gaseous RuF(CO)3⁻, singlet, anion of: tricarbonylfluororuthenium by ωB97X-D3(BJ) -> Hirshfeld charge on the Ru atom 0.15 e, Hirshfeld charge on the F atom -0.45 e, least positive Hirshfeld charge on one carbonyl ligand -0.26 e, most positive Hirshfeld charge on one carbonyl ligand -0.22 e
gaseous Ru(CO)4(OH2)⁻, doublet, in loosely held pieces, anion of: aquatetracarbonylruthenium by ωB97X-D3(BJ) -> Hirshfeld charge on the Ru atom 0.08 e, Hirshfeld spin population on the Ru atom 0.50
gaseous RuI2(CO)⁺, doublet, cation of: carbonyldiiodoruthenium by ωB97X-D3(BJ) (remark: a ground state's spin is unsure) -> Hirshfeld charge on the Ru atom 0.52 e, Hirshfeld charge on each I atom 0.18 e, Hirshfeld charge on the carbonyl ligand 0.11 e, Hirshfeld spin population on the Ru atom 0.70, Hirshfeld spin population on each I atom 0.16, Hirshfeld spin population on the carbonyl ligand -0.02
gaseous RuI(CO)4, name: tetracarbonyliodoruthenium by ωB97X-D3(BJ) -> Hirshfeld charge on the Ru atom 0.23 e, Hirshfeld charge on the I atom -0.24 e, least positive Hirshfeld charge on one carbonyl ligand -0.03 e, most positive Hirshfeld charge on one carbonyl ligand 0.02 e, Hirshfeld spin population on the Ru atom 0.59, Hirshfeld spin population on the I atom 0.11
gaseous RuOCl, name: chlorooxoruthenium by ωB97X-D3(BJ) (remark: a ground state's spin is unsure) -> Hirshfeld charge on the Ru atom 0.57 e, Hirshfeld charge on the O atom -0.31 e, Hirshfeld charge on the Cl atom -0.26 e, Hirshfeld spin population on the Ru atom 2.39, Hirshfeld spin population on the O atom 0.52, Hirshfeld spin population on the Cl atom 0.09
gaseous RuO2⁻, doublet, anion of: ruthenium dioxide by ωB97X-D3(BJ) -> Hirshfeld charge on the Ru atom 0.06 e, Hirshfeld charge on each O atom -0.53 e, Hirshfeld spin population on the Ru atom 0.92, Hirshfeld spin population on each O atom 0.04
gaseous RuH4⁺, doublet, rearranged, cation of: ruthenium tetrahydride by ωB97X-D3(BJ) -> Hirshfeld charge on the Ru atom 0.73 e, Hirshfeld charge on each H atom 0.07 e, Hirshfeld spin population on the Ru atom 0.98, Hirshfeld spin population on each H atom 0.01
gaseous Ru(chd)(CO)2⁻, doublet, anion of: dicarbonyl(1,3-cyclohexadiene)ruthenium by ωB97X-D3(BJ) -> Hirshfeld charge on the Ru atom 0.18 e, Hirshfeld charge on the 1,3-cyclohexadiene ligand -0.60 e, least positive Hirshfeld charge on one carbonyl ligand -0.30 e, most positive Hirshfeld charge on one carbonyl ligand -0.28 e, Hirshfeld spin population on the Ru atom 0.54, Hirshfeld spin population on the 1,3-cyclohexadiene ligand 0.17